Simulation summary

Calculations on the (11-20) surface of ScNbN2 [P63/mmc] (7.6 Å film) with mBEEF yield a work function of 3.3 eV.
Calculations on the (11-20) surface of KGeVCl6 [P312] (6.5 Å film) with r2SCAN+rVV10 yield a surface energy of 0.1 J/m².
Calculations on NbV2Sn2S10 [P-3m1, No. 164] with r²SCAN yield a density of states within about 0.4 eV of the Fermi level of 0.399 states/eV per atom, a spin polarisation near the Fermi level of 67.63 % and a largest spin moment on one atom of 1.266 μB.
With MS1, we obtain for Au substituting for Cu (6-fold site) in SrPtCu4 [P-6m2] (1 in 24) a density of states within about 0.4 eV of the Fermi level of 0.292 states/eV per atom.